formula	space group	case	theory	density of states within about 0.4 eV of the Fermi level [states/eV per atom]
Ni3Al8	C2/m	neutral Al vacancy (site 4 of 4), 33-atom cell	r2SCAN	0.441
YRu<sub>2</sub>Ga<sub>2</sub>C	No. 123	iron incorporated on the ruthenium sublattice, 1 in every 8 substituted	HSE06	0.313
Mg<sub>2</sub>LaPd	No. 63	aluminum incorporated on the magnesium sublattice, 1 in every 12 substituted	PBEsol	0.563
IrSn<sub>2</sub>	No. 225	beryllium incorporated on the tin sublattice, 12.5% Be-doped	MS-B86bl	0.489